DFT results

ZnSiN2 in P3m1, (11-20) surface, 4.6 Å film by DFT-LDA → IP 5.8 eV